* loss of one H atom from adsorbed HCOOH to the Mo(110) surface, leaving COOH* and H*, at an oxygen precoverage of 6.2 atoms per nm², A = 1.12 nm²: rev-vdW-DF2 (remark: this method missed its lab check on clean surfaces' barriers; the barrier may be too high, as the path starts above the reactants' lowest state; the layer rearranges into a higher form than its reference, and a lower one may exist; any barrier to entering the layer is left out) TS energy vs. gas-phase reactant -0.84 eV
* reaction Al(dmap)I2* → AlI2* + dmap* on Al/Ni-terminated NiAl(110), dmap: 1-dimethylamino-2-propoxide: RPBE//rev-vdW-DF2 (remark: the barrier may be far too high, as the path may not begin at the reactant's lowest pose; DFT didn't follow the whole path) TS energy vs. gas-phase reactant 0.94 eV